[HSE06 at r2SCAN's lattice] wurtzite GaN (P63mc), Ca on Ga's site next to interstitial F, charge -2, Cs symmetry, local vibrational mode: the 2nd highest of 8 found about its light atoms, mostly of atoms other than the defect's F (remark: further local modes may be missing): harmonic wavenumber = 795 cm-1
[PBEsol on r2SCAN+rVV10 geometries] a free-standing (011) film of 8 cation layers cut from polar orthorhombic (Pca21) ZrO2, polar axis c, with 1 × (F⁻ added on the positive face and H⁺ added on the negative face) per 38 Å² cell (remark: not checked against measurements; the bare film is only metastable): energy change from the bare film (per pair of charges put on the faces, taking up HF, negative if favorable) = -3.053 eV
[transition-state theory with Eckart tunneling on r2SCAN-D4//ωB97X-D3(BJ)] gas-phase metathesis (C5H5)Ru(CO)₂(C₂H₅) + BCl₃ → (C5H5)Ru(CO)₂Cl + BCl₂CH₂CH₃ (remark: not checked against measurements): log10 of the rate constant in cm³ molecule⁻¹ s⁻¹ (100 °C, high-pressure limit) = -22.2, log10 of the rate constant in cm³ molecule⁻¹ s⁻¹ (200 °C, high-pressure limit) = -20.8, log10 of the rate constant in cm³ molecule⁻¹ s⁻¹ (300 °C, high-pressure limit) = -19.8, log10 of the rate constant in cm³ molecule⁻¹ s⁻¹ (400 °C, high-pressure limit) = -19.2
[HSE06-D3(BJ)//r2SCAN+rVV10 with a ωB97M-V cluster correction] a-SiO₂ surface with an areal OH density of 4.1 × 10¹⁴ cm⁻², reaction (O)2Si(SiCl3)Cl* + H2O → (O)2Si(SiCl3)(OH)* + HCl (co-reactant's ligand exchange; following O-H* + Si2Cl6 → O-Si(SiCl3)Cl2* + HCl and then O-H* + O-Si(SiCl3)Cl2* → (O)2Si(SiCl3)Cl* + HCl; the grafted Si is bonded to two O of the surface; SiCl3 = trichlorosilyl), 1.45 nm² supercell (remark: not checked against measurements; one patch of a glass that a learned potential made): adsorption energy before reaction (negative if bound) = -0.51 eV, reaction energy (from the separated reactants to the separated products) = -0.06 eV, reaction energy (from the separated reactants to the adsorbed products, before desorption) = -0.44 eV, desorption energy of the gaseous product = 0.38 eV
[PBEsol ΔSCF on r2SCAN+rVV10 geometries] TiN(100) (clean surface), F atom (bonded to Ti of the surface; one of 2 alike) of the adsorbed product of the step WF5* → WF4* + F* (earlier: WF6 dissociates at its bond to F), coverage = 0.86/nm2 (remark: its lab check passed, but had no case like this; the product may have lower forms): core-level F 1s binding energy (from the Fermi level, calibrated to one measured line) = 683.92 eV
[one-shot HSE06 on r2SCAN+rVV10 orbitals and geometries] a free-standing (100) film of 6 cation layers cut from polar orthorhombic (Pca21) ZrO2, polar axis c, 1×2 cell, bare, doped with 2 Dy for Zr and 1 O vacancy per 51 Å² cell, dopants in the middle layers (remark: not checked against measurements; the doped film is only metastable; includes a rearrangement of a face): solution energy (taking up bixbyite Dy2O3 and giving off monoclinic ZrO2) = 0.588 eV per Dy
[TASK on r2SCAN+rVV10 geometries] polar Pca2_1 HfO₂(001) slab between the Ti faces of two TiN(111) electrodes shorted together, 8 cation planes thick, rock-salt TiN strained to fit the film, abrupt single-domain model, polarization counted from cubic fluorite, with 1 O added for each outermost cation at its top interface, at the bottom electrode (remark: the same calculation in r2SCAN+rVV10 missed its lab check; includes any change in the interface's bonding): change in the electron barrier on polarization switching (pointing away from the electrode minus toward it) = -0.23 eV
[r2SCAN+rVV10] one Cd atom on free-standing graphene with a divacancy whose 4 rim atoms are alternately substituted by N and O, at the top of the penetration barrier: deformation energy of the sheet = 1.54 eV
[r2SCAN molecular dynamics] As2 Ga1 In1, PKA on the In sublattice, CuAu-type ordered zincblende, As_4 first-neighbour shell, 144 atoms, T = 0 K, direction about 3° from [111] and 2° to the closest bond, passing 0.1 Å from the As atom 2.6 Å ahead, one MD run with a 10.9 eV recoil: kinetic energy of the struck atom (at 7.85 fs) = 10.20 eV, kinetic energy of the struck atom (at 10.57 fs) = 9.50 eV, kinetic energy of the struck atom (at 16.37 fs) = 6.99 eV, kinetic energy of the struck atom (at 23.47 fs) = 3.12 eV, kinetic energy of the struck atom (at 34.03 fs) = 0.41 eV, kinetic energy of the struck atom (at 49.33 fs) = 0.04 eV
[HSE] HfZrO4 (Pc), F on O's site next to La on Hf's site, an ordered alloy, in its lowest form at each charge (remark: the supercell may bias an open shell's anisotropy; not checked against measurements): transition level above the valence band top at a hydrostatic volume change of -1.5% (-1/-2) = 5.338 eV, transition level above the valence band top at a hydrostatic volume change of +1.5% (-1/-2) = 5.251 eV, transition level above the valence band top at +2% biaxial strain in the (001) plane (-1/-2) = 5.284 eV, transition level above the valence band top at -1% strain under uniaxial stress along [100] (-1/-2) = 5.289 eV
[HSE06 on r2SCAN geometries] amorphous In-Ga-Zn-O (In:Ga:Zn = 5:1:6), O atom (bonded to 2 In and 2 Zn; to 2 In and 3 Zn without the defect; 2.90 Å from the defect) at an O vacancy (charge 0; the missing O was bonded to 1 In and 2 Zn; nearest metals In at 1.3 Å, Zn at 1.7 Å, Zn at 2.7 Å, Zn at 2.8 Å and Zn at 3.2 Å) (remark: such values missed their lab check; a learned potential made the glass; includes a lasting rearrangement of the glass): quadrupole coupling C_Q of ¹⁷O = 2.83 MHz
[HSE] monoclinic HfO₂ (P2₁/c, No. 14), sulfur–silicon complex (S_O–Si_Hf), charge -1, spin 1/2, on the O site with 4 Hf at a mean 2.20 Å, about C1 symmetry, nucleus: O with 4 Hf at 2.13 to 2.34 Å, 5.01 Å from the atom with the most spin (remark: this charge is never the stable one): isotropic ¹⁷O hyperfine coupling a = -7.86 MHz, axial ¹⁷O hyperfine coupling b (A∥ = a + 2b) = -1.59 MHz, quadrupole coupling eQVzz/h of ¹⁷O = -0.79 MHz, field-gradient asymmetry η = 0.75, net spin on the atom (in its Voronoi cell) = 0.017 electrons, net s spin on the atom (in its PAW sphere) = 0.001 electrons
[r²SCAN] near-interface Ga vacancy with 3 added H in an amorphous Al₂O₃/amorphous InGaZnO₄ stack, at a depth of 2.2 Å in amorphous InGaZnO₄ from interface 1 (remark: one site in one model; one charge is only metastable; the glass itself may hold the carrier; the passivant doesn't stay bonded at the defect; the defect moves or rebonds away from this site; includes a wider rearrangement of the stack; its depth differs with its charge; the same calculation in HSE06 missed its lab check): transition level above valence band of amorphous InGaZnO4 (+1/0) = -0.06 eV
[r²SCAN] diamond cubic Si, platinum–selenium complex (Pt_Si–Se_Si), net magnetization 1 μB (q = +1), 2 μB (q = 0) (remark: the spin is unsure; from an extrapolated curve; such barriers missed their lab check, and real ones can be far lower): classical capture barrier from the configuration-coordinate curves (electron capture at charge +1) = 0.12 eV, classical capture barrier from the configuration-coordinate curves (hole capture at charge 0) = 1.05 eV
[B3LYP-D4/C-PCM] TS1 for Si–Ge bond cleavage in SiH₂(GeH₃)-GeH₃ (SiGe cluster model) by aqueous HF₂⁻, 6 further explicit waters, etchant at 1 mol/L, associative path; at this point: Si-F forms: Si-Ge distance (bond to the leaving group) = 2.387 Å, magnitude of the imaginary frequency = 117 cm-1, Si-F distance (forming bond) = 2.158 Å, angle between the forming bond and the bond to the leaving group = 86 degrees
[DD-PBE0 on HSE06 geometries] theta-Al₂O₃ (C2/m, No. 12), silicon–silicon complex (Si_Al–Si_Al), charge +1, spin 1/2, on the Al site with 4 O at a mean 1.77 Å and the Al site with 4 O at a mean 1.77 Å, about Cs symmetry, nucleus: Si with 4 O at 1.67 to 1.73 Å, part of the defect and with the most spin, mean of 2 alike (remark: this charge is never the stable one): net spin on the atom (in its Voronoi cell) = 0.269 electrons
[GGA-PBEsol] Co (P6₃/mmc, No. 194), freestanding 1.19 nm (0001) film, 6 atomic layers thick, top surface covered by an ordered chlorine overlayer at 9.6 atoms nm⁻² (remark: not checked against measurements; the adsorbed atoms are so close that they probably repel and overlap): adsorption energy per Cl atom (against ½ Cl2, negative if bound, without zero-point energy) = -1.15 eV
[TASK] O vacancy with 2 N in place of 2 O beside it near the interface of orthorhombic Hf0.5Zr0.5O2(100) on amorphous SiO2, located 0.7 Å inside the orthorhombic Hf₀.₅Zr₀.₅O₂ layer from interface 1 (remark: one site in one model; a metastable level in HSE06; involves a charge at which two N have bonded as N2 or its anion; includes a wider rearrangement of the stack; its depth differs with its charge; the same calculation in HSE06 missed its lab check): transition level above valence band of orthorhombic Hf0.5Zr0.5O2 (+6/+5) = 1.81 eV
[HSE06 ΔSCF on r2SCAN+rVV10 geometries] fluorinated anatase TiO₂(101) slab with F densities of 5.2 nm⁻² (terminal) and 5.2 nm⁻² (bridging), C atom (bonded to H, O and 2 C) of intact adsorbed iPrOH, coverage = 0.86/nm2 (remark: its lab check passed, but had no case like this): core-level C 1s binding energy (from the vacuum level of the adsorbate-free surface, calibrated to one measured line) = 293.01 eV
[rev-vdW-DF2] reaction Rh(EtCp)(chd)* + O* → Rh(cyclo[CH2CHCHCHCHCH])(EtCp)* + OH* on Rh(100), chd: 1,3-cyclohexadiene (remark: this method missed its lab check): activation barrier from the separately adsorbed reactants = 1.55 eV
[r2SCAN+rVV10//rev-vdW-DF2] decomposition of surface-bound SiHF₂ to surface-bound SiHF and fluorine adatom on Pt(111) (remark: not checked against measurements): reaction energy (each species adsorbed separately) = 1.44 eV
[rev-vdW-DF2] bare (100)-oriented ZrN surface, ordered monolayer of the carboxylic acid C9H18O2 (R-COOH → RCOO* + ½ H2, R = octyl), grafting density 4.77 molecules/nm², 1 per simulation cell (remark: this kind of calculation missed its lab check; such tilts were far too large): tilt of the tails from the surface normal = 30 degrees
[PBEsol + Landauer transport] O at the Σ5 (210)[001] symmetric tilt grain boundary in fcc Al, interstitial, 5.61 solute atoms per nm² (remark: the same calculation in r2SCAN missed its lab check on pure metals' clean boundaries; the solute changed the boundary's structure; may not be converged): specific resistance added to the clean boundary's = 0.311 fΩ m², specific resistance = 0.697 fΩ m², mean electron reflection probability = 51.0 %, Landauer conductance per area = 0.7316 ×10¹⁵ S/m²
[rev-vdW-DF2] inward hopping of B at the W (100) facet, 1.2 B atoms per nm², from the lowest-energy adsorption site to the lowest-energy subsurface site at depth ≤ 2.15 Å (remark: not checked against measurements; the saddle leads to a state with a displaced host atom): overall barrier (without zero-point energy) = 2.45 eV, zero-point correction to the barrier = -0.04 eV, rate prefactor (300 °C) = 1.1e+13 s⁻¹